Relaxed structures from a DFT study of Cl substituting for Al at the coincidence interface of NiAl(110) with two sheets of graphene

They can include metastable forms and reference structures, such as a clean host or a free molecule. Learned potentials proposed many of the starting structures, and made any amorphous part.

A periodic cell (Al53C80ClNi54), relaxed in r2SCAN+rVV10 with the first 58 atoms held:
188
Lattice="8.5725 0 0 0 12.1234 0 -4.1205 0 20.717" pbc="T T T"
C -2.242 1.199 15.523
C -0.816 1.199 15.523
C 2.044 1.199 15.521
C 3.47 1.199 15.521
C -2.959 2.412 15.52
C -0.099 2.412 15.523
C 1.327 2.412 15.523
C 4.187 2.412 15.52
C -2.242 3.624 15.518
C -0.817 3.624 15.521
C 2.045 3.624 15.52
C 3.47 3.624 15.517
C -2.959 4.836 15.518
C -0.098 4.836 15.52
C 1.327 4.836 15.518
C 4.188 4.836 15.517
C -2.242 6.049 15.521
C -0.816 6.049 15.519
C 2.044 6.049 15.517
C 3.47 6.049 15.518
C -2.959 7.262 15.518
C -0.098 7.261 15.52
C 1.327 7.261 15.518
C 4.188 7.262 15.517
C -2.242 8.473 15.518
C -0.817 8.473 15.521
C 2.045 8.473 15.52
C 3.47 8.473 15.517
C -2.959 9.685 15.52
C -0.099 9.686 15.523
C 1.327 9.686 15.523
C 4.187 9.686 15.52
C -2.242 10.898 15.523
C -0.816 10.898 15.523
C 2.044 10.899 15.521
C 3.47 10.899 15.521
C -2.96 12.11 15.522
C -0.098 12.11 15.523
C 1.327 12.11 15.521
C 4.188 12.11 15.52
Al -2.02 2.006 19.077
Al 0.838 2.009 19.075
Al 3.696 2.007 19.075
Al -2.019 6.049 19.073
Al 0.839 6.049 19.079
Al 3.695 6.049 19.073
Al -2.02 10.091 19.077
Al 0.838 10.088 19.075
Al 3.696 10.09 19.075
Ni -3.449 4.03 19.255
Ni -0.593 4.028 19.253
Ni 2.267 4.027 19.254
Ni -3.449 8.068 19.255
Ni -0.593 8.07 19.253
Ni 2.267 8.07 19.254
Ni -3.45 12.11 19.255
Ni -0.588 12.11 19.254
Ni 2.263 12.11 19.255
Al 2.099 4.027 0.444
Al 4.959 4.027 0.445
Al 7.813 4.027 0.444
Al 2.1 8.069 0.449
Al 4.956 8.069 0.446
Al 7.816 8.07 0.447
Al 2.101 12.108 0.448
Al 4.956 12.107 0.448
Al 7.815 12.107 0.447
Ni 0.671 2.005 0.465
Ni 3.529 2.007 0.466
Ni 6.386 2.004 0.47
Ni 0.671 6.048 0.465
Ni 3.527 6.047 0.467
Ni 6.387 6.05 0.47
Ni 0.672 10.089 0.47
Ni 3.528 10.088 0.47
Ni 6.385 10.088 0.47
Ni 0.668 4.025 2.45
Ni 3.526 4.025 2.449
Al 2.099 2.003 2.471
Al 4.957 2.005 2.472
Al 7.814 2.004 2.472
Ni 6.389 4.025 2.461
Al 2.099 6.047 2.473
Al 4.957 6.046 2.472
Al 7.814 6.046 2.473
Ni 0.669 8.066 2.462
Ni 3.531 8.065 2.463
Ni 6.385 8.064 2.458
Al 2.101 10.086 2.478
Al 4.955 10.086 2.476
Al 7.815 10.087 2.474
Ni 0.669 12.107 2.462
Ni 3.531 12.108 2.462
Ni 6.385 12.11 2.459
Ni 0.667 1.995 4.488
Ni 3.533 2.005 4.49
Ni 6.386 2 4.497
Al -0.75 4.023 4.487
Al 2.083 4.023 4.476
Al 4.957 4.023 4.471
Ni 0.666 6.05 4.491
Ni 3.534 6.04 4.492
Ni 6.386 6.046 4.497
Al -0.765 8.065 4.49
Al 2.102 8.066 4.483
Al 4.959 8.064 4.493
Ni 0.664 10.084 4.498
Ni 3.534 10.084 4.51
Ni 6.385 10.086 4.482
Al -0.763 12.104 4.49
Al 2.102 12.102 4.482
Al 4.958 12.105 4.493
Ni 6.361 4.02 6.441
Ni 6.389 0.007 6.513
Al -0.744 2.025 6.512
Al 2.094 1.995 6.481
Al 4.947 1.999 6.516
Ni 0.676 4.022 6.512
Ni 3.519 4.021 6.451
Al -0.747 6.017 6.517
Al 2.095 6.048 6.484
Al 4.95 6.041 6.518
Ni 6.388 8.036 6.513
Ni 0.666 8.071 6.482
Ni 3.524 8.066 6.5
Al -0.772 10.082 6.514
Al 2.098 10.082 6.515
Al 4.969 10.083 6.516
Ni 0.668 12.093 6.483
Ni 3.521 12.099 6.5
Ni 0.728 1.951 8.394
Ni 3.474 1.984 8.414
Ni 6.398 1.996 8.422
Ni 6.393 6.039 8.432
Ni 0.727 6.088 8.396
Ni 3.48 6.053 8.416
Ni 0.672 10.081 8.423
Ni 3.539 10.082 8.43
Ni 6.375 10.079 8.436
Al 4.779 4.017 8.543
Al 2.054 4.02 8.594
Al 4.957 8.046 8.61
Al -0.755 8.078 8.599
Al 2.096 8.079 8.613
Al -0.755 12.083 8.594
Al 2.094 12.081 8.619
Al 4.958 12.116 8.606
Cl -1.729 4.002 9.534
C -1.549 0.008 12.195
C 1.312 0.007 12.184
C 2.737 0.008 12.18
C 5.598 0.008 12.193
C -0.831 1.22 12.243
C 0.594 1.22 12.228
C 3.455 1.221 12.215
C 4.88 1.221 12.227
C 2.736 2.432 12.246
C 3.455 6.068 12.24
C -1.55 7.28 12.227
C 1.312 7.28 12.205
C 2.737 7.28 12.201
C 5.598 7.28 12.224
C -0.831 8.493 12.181
C 0.594 8.493 12.178
C 3.455 8.493 12.176
C 4.88 8.493 12.179
C -1.55 9.706 12.163
C 1.312 9.706 12.162
C 2.736 9.706 12.161
C 5.599 9.706 12.164
C -0.831 10.918 12.168
C 0.593 10.918 12.165
C 3.455 10.918 12.164
C 4.88 10.918 12.167
C -1.549 2.432 12.311
C 1.312 2.432 12.258
C 5.599 2.432 12.289
C 0.593 3.644 12.303
C 3.456 3.644 12.272
C 4.88 3.645 12.305
C 1.312 4.856 12.274
C 2.737 4.856 12.262
C 5.599 4.858 12.33
C -0.831 6.068 12.286
C 0.593 6.068 12.254
C 4.88 6.068 12.265
C -0.83 3.644 12.357
C -1.549 4.858 12.358

A periodic cell (Al53C80ClNi54), relaxed in r2SCAN+rVV10 with the first 58 atoms held:
188
Lattice="8.5725 0 0 0 12.1234 0 -4.1205 0 20.717" pbc="T T T"
C -2.242 1.199 15.523
C -0.816 1.199 15.523
C 2.044 1.199 15.521
C 3.47 1.199 15.521
C -2.959 2.412 15.52
C -0.099 2.412 15.523
C 1.327 2.412 15.523
C 4.187 2.412 15.52
C -2.242 3.624 15.518
C -0.817 3.624 15.521
C 2.045 3.624 15.52
C 3.47 3.624 15.517
C -2.959 4.836 15.518
C -0.098 4.836 15.52
C 1.327 4.836 15.518
C 4.188 4.836 15.517
C -2.242 6.049 15.521
C -0.816 6.049 15.519
C 2.044 6.049 15.517
C 3.47 6.049 15.518
C -2.959 7.262 15.518
C -0.098 7.261 15.52
C 1.327 7.261 15.518
C 4.188 7.262 15.517
C -2.242 8.473 15.518
C -0.817 8.473 15.521
C 2.045 8.473 15.52
C 3.47 8.473 15.517
C -2.959 9.685 15.52
C -0.099 9.686 15.523
C 1.327 9.686 15.523
C 4.187 9.686 15.52
C -2.242 10.898 15.523
C -0.816 10.898 15.523
C 2.044 10.899 15.521
C 3.47 10.899 15.521
C -2.96 12.11 15.522
C -0.098 12.11 15.523
C 1.327 12.11 15.521
C 4.188 12.11 15.52
Al -2.02 2.006 19.077
Al 0.838 2.009 19.075
Al 3.696 2.007 19.075
Al -2.019 6.049 19.073
Al 0.839 6.049 19.079
Al 3.695 6.049 19.073
Al -2.02 10.091 19.077
Al 0.838 10.088 19.075
Al 3.696 10.09 19.075
Ni -3.449 4.03 19.255
Ni -0.593 4.028 19.253
Ni 2.267 4.027 19.254
Ni -3.449 8.068 19.255
Ni -0.593 8.07 19.253
Ni 2.267 8.07 19.254
Ni -3.45 12.11 19.255
Ni -0.588 12.11 19.254
Ni 2.263 12.11 19.255
Al 2.099 4.028 0.445
Al 4.957 4.028 0.443
Al 7.817 4.028 0.446
Al 2.101 8.071 0.447
Al 4.958 8.07 0.448
Al 7.815 8.07 0.447
Al 2.102 12.108 0.446
Al 7.814 12.109 0.447
Ni 0.672 2.005 0.471
Ni 3.53 2.007 0.465
Ni 6.387 2.008 0.467
Ni 3.528 6.049 0.465
Ni 6.387 6.048 0.466
Ni 0.672 6.051 0.47
Ni 0.671 10.09 0.47
Ni 3.532 10.089 0.47
Ni 6.386 10.089 0.47
Al 4.958 12.109 0.45
Ni 6.386 4.028 2.45
Al 2.101 2.006 2.473
Al 4.958 2.006 2.472
Al 7.816 2.007 2.473
Ni 0.676 4.027 2.462
Ni 3.527 4.028 2.45
Al 2.101 6.049 2.473
Al 4.958 6.049 2.472
Al 7.817 6.048 2.472
Ni 0.671 8.067 2.458
Ni 3.528 8.069 2.462
Ni 6.39 8.068 2.462
Al 2.102 10.089 2.473
Al 4.96 10.089 2.478
Al 7.814 10.089 2.476
Ni 0.671 12.112 2.458
Ni 3.528 12.11 2.463
Ni 6.39 12.111 2.463
Ni 0.674 2.004 4.498
Ni 3.527 2 4.49
Ni 6.394 2.009 4.491
Al -0.755 4.027 4.472
Al 2.111 4.027 4.489
Al 4.944 4.027 4.477
Ni 6.394 6.045 4.491
Ni 0.674 6.051 4.497
Ni 3.526 6.054 4.49
Al -0.754 8.068 4.493
Al 2.096 8.069 4.49
Al 4.962 8.07 4.482
Ni 0.672 10.089 4.481
Ni 3.524 10.088 4.498
Ni 6.394 10.089 4.51
Al -0.753 12.11 4.493
Al 2.096 12.109 4.49
Al 4.961 12.107 4.483
Ni 0.648 4.027 6.443
Ni 0.678 0.013 6.513
Al -0.764 2.006 6.517
Al 2.116 2.031 6.515
Al 4.956 2 6.482
Ni 3.539 4.027 6.513
Ni 6.381 4.027 6.454
Al -0.763 6.048 6.518
Al 2.115 6.023 6.515
Al 4.956 6.053 6.482
Ni 0.677 8.041 6.512
Ni 3.528 8.077 6.482
Ni 6.384 8.072 6.5
Al -0.742 10.088 6.515
Al 2.088 10.088 6.513
Al 4.959 10.088 6.516
Ni 3.527 12.099 6.483
Ni 6.383 12.105 6.499
Ni 0.683 2.003 8.428
Ni 3.592 1.956 8.395
Ni 6.338 1.994 8.414
Ni 0.683 6.048 8.43
Ni 3.591 6.095 8.395
Ni 6.339 6.06 8.414
Ni 0.666 10.089 8.436
Ni 3.529 10.089 8.422
Ni 6.403 10.086 8.43
Al -0.929 4.026 8.549
Al -0.756 -0.001 8.607
Al 4.915 4.026 8.598
Al -0.754 8.053 8.61
Al 2.107 8.084 8.594
Al 4.956 8.089 8.617
Al 2.107 12.092 8.599
Al 4.958 12.087 8.615
Cl 1.154 4.024 9.521
C -1.52 0.017 12.189
C 1.341 0.017 12.194
C 2.766 0.017 12.188
C 5.627 0.017 12.183
C -0.802 1.229 12.238
C 0.623 1.23 12.248
C 3.484 1.23 12.219
C 4.909 1.23 12.212
C 5.628 2.441 12.246
C 3.485 6.077 12.25
C 4.909 6.077 12.234
C -1.52 7.289 12.207
C 1.342 7.29 12.226
C 2.766 7.29 12.216
C 5.628 7.289 12.2
C -0.802 8.502 12.178
C 0.623 8.502 12.182
C 3.485 8.503 12.177
C 4.91 8.502 12.171
C -1.52 9.715 12.162
C 1.342 9.715 12.163
C 2.766 9.715 12.162
C 5.628 9.715 12.16
C -0.801 10.927 12.168
C 0.623 10.928 12.167
C 3.485 10.928 12.164
C 4.909 10.928 12.164
C -1.52 2.441 12.268
C 1.34 2.441 12.316
C 2.765 2.442 12.276
C -0.801 3.653 12.321
C 3.484 3.654 12.285
C 4.909 3.654 12.261
C -1.52 4.866 12.284
C 2.765 4.867 12.31
C 5.628 4.866 12.26
C -0.801 6.078 12.264
C 0.623 6.077 12.289
C 0.622 3.653 12.373
C 1.341 4.867 12.359

A periodic cell (Al53C80ClNi54), relaxed in r2SCAN+rVV10 with the first 58 atoms held:
188
Lattice="8.5725 0 0 0 12.1234 0 -4.1205 0 20.717" pbc="T T T"
C -2.242 1.199 15.523
C -0.816 1.199 15.523
C 2.044 1.199 15.521
C 3.47 1.199 15.521
C -2.959 2.412 15.52
C -0.099 2.412 15.523
C 1.327 2.412 15.523
C 4.187 2.412 15.52
C -2.242 3.624 15.518
C -0.817 3.624 15.521
C 2.045 3.624 15.52
C 3.47 3.624 15.517
C -2.959 4.836 15.518
C -0.098 4.836 15.52
C 1.327 4.836 15.518
C 4.188 4.836 15.517
C -2.242 6.049 15.521
C -0.816 6.049 15.519
C 2.044 6.049 15.517
C 3.47 6.049 15.518
C -2.959 7.262 15.518
C -0.098 7.261 15.52
C 1.327 7.261 15.518
C 4.188 7.262 15.517
C -2.242 8.473 15.518
C -0.817 8.473 15.521
C 2.045 8.473 15.52
C 3.47 8.473 15.517
C -2.959 9.685 15.52
C -0.099 9.686 15.523
C 1.327 9.686 15.523
C 4.187 9.686 15.52
C -2.242 10.898 15.523
C -0.816 10.898 15.523
C 2.044 10.899 15.521
C 3.47 10.899 15.521
C -2.96 12.11 15.522
C -0.098 12.11 15.523
C 1.327 12.11 15.521
C 4.188 12.11 15.52
Al -2.02 2.006 19.077
Al 0.838 2.009 19.075
Al 3.696 2.007 19.075
Al -2.019 6.049 19.073
Al 0.839 6.049 19.079
Al 3.695 6.049 19.073
Al -2.02 10.091 19.077
Al 0.838 10.088 19.075
Al 3.696 10.09 19.075
Ni -3.449 4.03 19.255
Ni -0.593 4.028 19.253
Ni 2.267 4.027 19.254
Ni -3.449 8.068 19.255
Ni -0.593 8.07 19.253
Ni 2.267 8.07 19.254
Ni -3.45 12.11 19.255
Ni -0.588 12.11 19.254
Ni 2.263 12.11 19.255
Al 2.101 4.03 0.447
Al 4.958 4.029 0.448
Al 7.814 4.029 0.447
Al 2.101 8.068 0.447
Al 4.958 8.068 0.448
Al 7.814 8.068 0.447
Al 2.099 12.11 0.444
Al 4.957 12.11 0.445
Al 7.816 12.11 0.445
Ni 0.671 2.01 0.47
Ni 3.529 2.008 0.465
Ni 6.386 2.007 0.466
Ni 0.671 6.049 0.469
Ni 3.53 6.049 0.469
Ni 6.386 6.049 0.469
Ni 0.671 10.088 0.47
Ni 3.529 10.089 0.465
Ni 6.386 10.09 0.466
Al 2.099 2.008 2.472
Al 4.957 2.009 2.472
Al 7.815 2.008 2.472
Ni 0.67 4.026 2.458
Ni 3.527 4.028 2.462
Ni 6.388 4.027 2.462
Al 2.1 6.049 2.473
Al 4.959 6.048 2.477
Al 7.813 6.048 2.476
Ni 0.67 8.072 2.458
Ni 3.527 8.069 2.462
Ni 6.389 8.07 2.462
Al 2.1 10.089 2.473
Al 4.957 10.088 2.472
Al 7.815 10.09 2.472
Ni 0.674 12.11 2.461
Ni 3.526 12.11 2.45
Ni 6.385 12.11 2.45
Ni 0.671 2.01 4.497
Ni 3.524 2.014 4.489
Ni 6.392 2.004 4.491
Al -0.756 4.028 4.492
Al 2.094 4.029 4.49
Al 4.96 4.03 4.482
Ni 0.671 6.049 4.482
Ni 3.522 6.048 4.498
Ni 6.392 6.048 4.509
Al -0.756 8.069 4.493
Al 2.094 8.068 4.49
Al 4.96 8.066 4.482
Ni 0.672 10.087 4.497
Ni 3.525 10.083 4.489
Ni 6.392 10.093 4.491
Al -0.757 12.11 4.472
Al 2.108 12.11 4.488
Al 4.942 12.111 4.476
Ni 0.647 12.11 6.443
Al -0.766 2.007 6.517
Al 2.113 1.984 6.513
Al 4.953 2.013 6.482
Ni 0.674 4.002 6.513
Ni 3.526 4.037 6.482
Ni 6.381 4.032 6.499
Al -0.745 6.048 6.514
Al 2.086 6.048 6.514
Al 4.957 6.048 6.514
Ni 0.674 8.096 6.512
Ni 3.526 8.059 6.482
Ni 6.381 8.065 6.499
Al -0.766 10.089 6.518
Al 2.113 10.114 6.513
Al 4.953 10.084 6.482
Ni 3.534 12.111 6.513
Ni 6.378 12.11 6.453
Ni 0.683 2.01 8.427
Ni 6.335 2.021 8.414
Ni 3.584 2.055 8.394
Ni 0.658 6.049 8.437
Ni 3.532 6.048 8.423
Ni 6.4 6.049 8.428
Ni 3.585 10.043 8.394
Ni 0.684 10.087 8.426
Ni 6.333 10.075 8.414
Al -0.938 12.109 8.547
Al -0.758 4.013 8.608
Al 2.104 4.048 8.595
Al 4.954 4.047 8.617
Al 2.104 8.049 8.594
Al 4.953 8.049 8.617
Al -0.758 8.085 8.608
Al 4.911 12.11 8.597
Cl 1.131 12.11 9.528
C -1.519 2.404 12.238
C 2.767 2.404 12.249
C 5.63 2.403 12.224
C -0.801 3.616 12.204
C 0.624 3.616 12.21
C 3.486 3.616 12.195
C 4.911 3.616 12.189
C -1.519 4.829 12.171
C 1.342 4.829 12.171
C 2.767 4.829 12.168
C 5.629 4.829 12.168
C -0.8 6.042 12.164
C 0.624 6.042 12.158
C 3.486 6.042 12.156
C 4.91 6.042 12.16
C -1.519 7.254 12.171
C 1.342 7.255 12.171
C 2.767 7.254 12.167
C 5.629 7.254 12.168
C -0.801 8.467 12.204
C 0.624 8.467 12.21
C 3.486 8.467 12.195
C 4.911 8.467 12.189
C -1.519 9.68 12.237
C 2.767 9.679 12.249
C 5.63 9.68 12.224
C -0.799 1.193 12.298
C 0.625 1.193 12.344
C 3.486 1.192 12.282
C 4.91 1.192 12.257
C 1.342 2.404 12.271
C 1.342 9.68 12.27
C -0.799 10.89 12.298
C 0.625 10.89 12.343
C 3.486 10.891 12.282
C 4.91 10.891 12.257
C -1.518 12.103 12.29
C 2.767 12.103 12.335
C 5.63 12.103 12.269
C 1.343 12.103 12.386

A periodic cell (Al53C80ClNi54), relaxed in r2SCAN+rVV10 with the first 58 atoms held:
188
Lattice="8.5725 0 0 0 12.1234 0 -4.1205 0 20.717" pbc="T T T"
C -2.242 1.199 15.523
C -0.816 1.199 15.523
C 2.044 1.199 15.521
C 3.47 1.199 15.521
C -2.959 2.412 15.52
C -0.099 2.412 15.523
C 1.327 2.412 15.523
C 4.187 2.412 15.52
C -2.242 3.624 15.518
C -0.817 3.624 15.521
C 2.045 3.624 15.52
C 3.47 3.624 15.517
C -2.959 4.836 15.518
C -0.098 4.836 15.52
C 1.327 4.836 15.518
C 4.188 4.836 15.517
C -2.242 6.049 15.521
C -0.816 6.049 15.519
C 2.044 6.049 15.517
C 3.47 6.049 15.518
C -2.959 7.262 15.518
C -0.098 7.261 15.52
C 1.327 7.261 15.518
C 4.188 7.262 15.517
C -2.242 8.473 15.518
C -0.817 8.473 15.521
C 2.045 8.473 15.52
C 3.47 8.473 15.517
C -2.959 9.685 15.52
C -0.099 9.686 15.523
C 1.327 9.686 15.523
C 4.187 9.686 15.52
C -2.242 10.898 15.523
C -0.816 10.898 15.523
C 2.044 10.899 15.521
C 3.47 10.899 15.521
C -2.96 12.11 15.522
C -0.098 12.11 15.523
C 1.327 12.11 15.521
C 4.188 12.11 15.52
Al -2.02 2.006 19.077
Al 0.838 2.009 19.075
Al 3.696 2.007 19.075
Al -2.019 6.049 19.073
Al 0.839 6.049 19.079
Al 3.695 6.049 19.073
Al -2.02 10.091 19.077
Al 0.838 10.088 19.075
Al 3.696 10.09 19.075
Ni -3.449 4.03 19.255
Ni -0.593 4.028 19.253
Ni 2.267 4.027 19.254
Ni -3.449 8.068 19.255
Ni -0.593 8.07 19.253
Ni 2.267 8.07 19.254
Ni -3.45 12.11 19.255
Ni -0.588 12.11 19.254
Ni 2.263 12.11 19.255
Al 2.101 8.069 0.445
Al 4.957 8.069 0.444
Al 7.816 8.069 0.448
Al 7.815 12.111 0.45
Ni 0.671 2.005 0.481
Ni 3.529 2.006 0.48
Ni 6.387 2.005 0.481
Al 2.101 4.027 0.452
Al 4.957 4.027 0.452
Al 7.815 4.027 0.45
Ni 3.529 6.05 0.476
Ni 0.674 6.051 0.48
Ni 6.385 6.051 0.481
Ni 0.667 10.091 0.465
Ni 3.53 10.091 0.461
Ni 6.39 10.09 0.465
Al 2.1 12.112 0.451
Al 4.959 12.112 0.452
Al 2.101 2.008 2.49
Al 4.957 2.008 2.49
Al 7.815 2.004 2.49
Ni 0.669 4.025 2.467
Ni 3.529 4.027 2.471
Ni 6.388 4.026 2.466
Al 2.101 6.045 2.489
Al 4.957 6.044 2.489
Al 7.816 6.048 2.484
Ni 0.678 8.067 2.457
Ni 3.529 8.066 2.459
Ni 6.379 8.066 2.456
Al 2.097 10.092 2.458
Al 4.961 10.092 2.458
Al 7.815 10.091 2.48
Ni 0.665 12.115 2.471
Ni 3.528 12.113 2.47
Ni 6.392 12.115 2.472
Ni 0.71 10.082 4.448
Ni 3.529 10.095 4.443
Ni 6.348 10.081 4.449
Ni 0.659 2.012 4.506
Ni 3.529 2.008 4.523
Ni 6.398 2.011 4.508
Al -0.758 4.029 4.5
Al 2.097 4.029 4.502
Al 4.96 4.029 4.501
Ni 0.658 6.048 4.512
Ni 3.528 6.043 4.512
Ni 6.399 6.047 4.51
Al -0.758 8.084 4.48
Al 2.105 8.063 4.496
Al 4.953 8.063 4.497
Al 2.089 12.116 4.502
Al 4.968 12.116 4.502
Al -0.757 12.068 4.554
Ni 3.528 0.027 6.516
Al -0.757 1.996 6.534
Al 2.092 2.025 6.526
Al 4.965 2.024 6.527
Ni 0.662 4.033 6.514
Ni 3.529 4.031 6.521
Ni 6.394 4.033 6.514
Al 2.102 6.046 6.525
Al 4.954 6.047 6.522
Al -0.758 6.056 6.54
Ni 0.731 8.055 6.518
Ni 3.528 8.072 6.53
Ni 6.326 8.056 6.519
Al 2.155 10.117 6.462
Al 4.901 10.116 6.462
Ni 0.722 0.016 6.556
Ni 6.335 0.015 6.555
Cl -0.755 9.693 7.162
Ni 3.527 2.039 8.443
Ni 3.531 6.023 8.446
Ni 6.371 6.034 8.449
Ni 0.685 2.034 8.457
Ni 6.373 2.037 8.456
Ni 0.681 6.036 8.454
Ni 0.904 10.115 8.482
Ni 3.528 10.086 8.45
Ni 6.155 10.111 8.477
Al -0.759 0.086 8.647
Al -0.758 4.026 8.636
Al 2.093 4.036 8.637
Al 4.962 4.034 8.642
Al 2.133 0.04 8.661
Al 4.927 0.04 8.656
Al 2.132 8.017 8.675
Al 4.923 8.02 8.68
Al -0.762 7.903 8.913
C -0.804 1.195 12.188
C 0.621 1.195 12.185
C 3.483 1.195 12.187
C 4.907 1.195 12.189
C -1.523 2.406 12.188
C 1.34 2.406 12.188
C 2.764 2.406 12.188
C 5.626 2.406 12.189
C -0.804 3.619 12.19
C 0.621 3.619 12.19
C 3.482 3.619 12.19
C 4.907 3.619 12.189
C -1.523 4.831 12.197
C 1.339 4.831 12.194
C 2.764 4.831 12.192
C 5.625 4.831 12.197
C -0.803 6.043 12.206
C 0.62 6.043 12.2
C 3.483 6.043 12.197
C 4.906 6.043 12.201
C -1.523 7.255 12.206
C 1.339 7.255 12.204
C 2.764 7.255 12.2
C 5.625 7.255 12.204
C -0.804 8.468 12.202
C 0.622 8.468 12.206
C 3.482 8.468 12.2
C 4.907 8.468 12.198
C -1.523 9.681 12.198
C 1.34 9.681 12.199
C 2.764 9.681 12.197
C 5.626 9.681 12.198
C -0.804 10.893 12.191
C 0.621 10.893 12.19
C 3.483 10.892 12.191
C 4.907 10.893 12.193
C -1.522 12.106 12.188
C 1.339 12.105 12.185
C 2.764 12.105 12.185
C 5.625 12.105 12.189

A periodic cell (Al53C80ClNi54), relaxed in r2SCAN+rVV10 with the first 58 atoms held:
188
Lattice="8.5725 0 0 0 12.1234 0 -4.1205 0 20.717" pbc="T T T"
C -2.242 1.199 15.523
C -0.816 1.199 15.523
C 2.044 1.199 15.521
C 3.47 1.199 15.521
C -2.959 2.412 15.52
C -0.099 2.412 15.523
C 1.327 2.412 15.523
C 4.187 2.412 15.52
C -2.242 3.624 15.518
C -0.817 3.624 15.521
C 2.045 3.624 15.52
C 3.47 3.624 15.517
C -2.959 4.836 15.518
C -0.098 4.836 15.52
C 1.327 4.836 15.518
C 4.188 4.836 15.517
C -2.242 6.049 15.521
C -0.816 6.049 15.519
C 2.044 6.049 15.517
C 3.47 6.049 15.518
C -2.959 7.262 15.518
C -0.098 7.261 15.52
C 1.327 7.261 15.518
C 4.188 7.262 15.517
C -2.242 8.473 15.518
C -0.817 8.473 15.521
C 2.045 8.473 15.52
C 3.47 8.473 15.517
C -2.959 9.685 15.52
C -0.099 9.686 15.523
C 1.327 9.686 15.523
C 4.187 9.686 15.52
C -2.242 10.898 15.523
C -0.816 10.898 15.523
C 2.044 10.899 15.521
C 3.47 10.899 15.521
C -2.96 12.11 15.522
C -0.098 12.11 15.523
C 1.327 12.11 15.521
C 4.188 12.11 15.52
Al -2.02 2.006 19.077
Al 0.838 2.009 19.075
Al 3.696 2.007 19.075
Al -2.019 6.049 19.073
Al 0.839 6.049 19.079
Al 3.695 6.049 19.073
Al -2.02 10.091 19.077
Al 0.838 10.088 19.075
Al 3.696 10.09 19.075
Ni -3.449 4.03 19.255
Ni -0.593 4.028 19.253
Ni 2.267 4.027 19.254
Ni -3.449 8.068 19.255
Ni -0.593 8.07 19.253
Ni 2.267 8.07 19.254
Ni -3.45 12.11 19.255
Ni -0.588 12.11 19.254
Ni 2.263 12.11 19.255
Al 2.102 4.027 0.445
Al 4.956 4.027 0.444
Al 7.814 4.027 0.444
Al 2.099 8.069 0.447
Al 4.958 8.069 0.446
Al 7.815 8.069 0.449
Al 2.099 12.107 0.446
Al 4.958 12.107 0.448
Al 7.815 12.108 0.449
Ni 0.671 2.007 0.466
Ni 3.529 2.004 0.47
Ni 6.386 2.006 0.465
Ni 0.671 6.047 0.466
Ni 3.528 6.05 0.47
Ni 6.387 6.048 0.466
Ni 0.67 10.089 0.47
Ni 3.528 10.088 0.47
Ni 6.388 10.089 0.47
Ni 0.669 4.026 2.449
Ni 6.383 4.026 2.45
Al 2.099 2.005 2.472
Al 4.957 2.004 2.472
Al 7.814 2.004 2.471
Ni 3.531 4.025 2.461
Al 2.099 6.046 2.473
Al 4.957 6.046 2.473
Al 7.814 6.047 2.473
Ni 0.673 8.065 2.463
Ni 3.527 8.064 2.458
Ni 6.383 8.066 2.462
Al 2.097 10.087 2.476
Al 4.957 10.087 2.474
Al 7.816 10.087 2.478
Ni 0.673 12.109 2.462
Ni 3.527 12.11 2.459
Ni 6.384 12.107 2.462
Ni 0.675 2.005 4.49
Ni 3.529 2 4.497
Ni 6.382 1.996 4.488
Al -0.774 4.024 4.476
Al 2.1 4.023 4.471
Al 4.965 4.023 4.487
Ni 0.677 6.041 4.492
Ni 3.529 6.047 4.498
Ni 6.38 6.05 4.492
Al -0.756 8.066 4.483
Al 2.102 8.064 4.493
Al 4.95 8.065 4.491
Ni 0.677 10.084 4.51
Ni 3.527 10.086 4.482
Ni 6.379 10.084 4.498
Al -0.756 12.102 4.482
Al 2.101 12.106 4.493
Al 4.952 12.105 4.49
Ni 3.504 4.02 6.441
Ni 3.532 0.008 6.513
Al -0.763 1.995 6.482
Al 2.089 2 6.516
Al 4.971 2.025 6.512
Ni 0.662 4.021 6.451
Ni 6.391 4.022 6.512
Al -0.762 6.048 6.484
Al 2.092 6.042 6.519
Al 4.968 6.017 6.517
Ni 3.531 8.036 6.514
Ni 0.667 8.066 6.5
Ni 6.381 8.071 6.483
Al -0.759 10.082 6.515
Al 2.112 10.083 6.516
Al 4.943 10.083 6.514
Ni 0.663 12.099 6.5
Ni 6.383 12.093 6.483
Ni 0.616 1.984 8.414
Ni 3.541 1.996 8.422
Ni 6.443 1.951 8.395
Ni 3.536 6.04 8.433
Ni 0.623 6.053 8.416
Ni 6.442 6.088 8.397
Ni 0.682 10.082 8.431
Ni 3.518 10.079 8.436
Ni 6.386 10.082 8.423
Al 1.922 4.017 8.542
Al -0.804 4.021 8.594
Al 2.099 8.047 8.611
Al -0.762 8.08 8.613
Al 4.961 8.078 8.6
Al -0.763 12.081 8.619
Al 2.1 12.117 8.606
Al 4.96 12.083 8.595
Cl 3.988 4.001 9.534
C -2.204 1.165 12.225
C 0.657 1.166 12.214
C 2.082 1.166 12.226
C 4.943 1.166 12.238
C -0.062 2.377 12.246
C 0.657 6.014 12.244
C -1.486 7.225 12.207
C -0.062 7.225 12.205
C 2.8 7.226 12.227
C 4.224 7.226 12.23
C -2.205 8.438 12.181
C 0.657 8.438 12.179
C 2.082 8.438 12.182
C 4.943 8.438 12.182
C -1.486 9.651 12.163
C -0.062 9.651 12.163
C 2.8 9.651 12.165
C 4.224 9.651 12.165
C -2.205 10.863 12.165
C 0.657 10.863 12.164
C 2.082 10.863 12.168
C 4.943 10.863 12.168
C -1.486 12.076 12.182
C -0.061 12.076 12.181
C 2.8 12.076 12.191
C 4.225 12.076 12.194
C -1.486 2.377 12.256
C 2.801 2.377 12.287
C 4.225 2.377 12.306
C -2.206 3.589 12.301
C 0.657 3.589 12.273
C 2.082 3.59 12.308
C -1.486 4.802 12.274
C -0.062 4.802 12.265
C 2.8 4.803 12.335
C -2.205 6.014 12.256
C 2.081 6.013 12.271
C 4.943 6.013 12.288
C 4.944 3.589 12.352
C 4.225 4.803 12.36
